Simulation summary

θ-Al2O3 [C2/m], Hf on Al's site next to a vacancy of Al by DFT-r2SCAN → binding energy (positive if they attract) (Hf_Al(+1) + v_Al(0) → Hf_Al–v_Al(+1)) 0.53 eV, binding energy (positive if they attract) (Hf_Al(+1) + v_Al(-1) → Hf_Al–v_Al(0)) 0.80 eV, binding energy (positive if they attract) (Hf_Al(+1) + v_Al(-2) → Hf_Al–v_Al(-1)) 1.20 eV
polar orthorhombic hafnium oxide [Pca2_1, #29], complex of a nitrogen-on-oxygen substitution and a silicon-on-hafnium substitution by DFT-r2SCAN (remark: some electrons of N_O–Si_Hf(-2) may be the host's own) → binding energy (positive if they attract) (N_O(-1) + Si_Hf(-1) → N_O–Si_Hf(-2)) 0.02 eV
h-boron nitride, complex of a carbon-on-boron substitution and a nitrogen-on-boron antisite by DFT-r2SCAN (remark: the host may rearrange around N_B(-1)) → binding energy (positive if they attract) (C_B(0) + N_B(-1) → C_B–N_B(-1)) 1.30 eV
zinc oxide (ZnO), complex of a magnesium-on-zinc substitution and a sulfur-on-oxygen substitution by PBE0 → binding energy (positive if they attract) (Mg_Zn(0) + S_O(0) → Mg_Zn–S_O(0)) -0.30 eV